formula; symmetry; method; formation energy [eV per atom]
Pu4AsBr5; C2/m; r2SCAN+rVV10; -1.64